Computed values

1. VRh₄Zn₂In in P4/mmm: DFT-r2SCAN real part of the dielectric function at 633 nm 12, ε″(633 nm) 34